Computed values

crystal, symmetry, method, remark, highest zone-center phonon frequency [cm⁻¹]
Cd2SnSiO6, "Fm-3m, No. 225", MACE-MPA-0 (machine-learned potential), without LO-TO splitting, 876
SnCd2Se3, I4/mmm, PET-OMAD-S (machine-learned potential), without LO-TO splitting, 157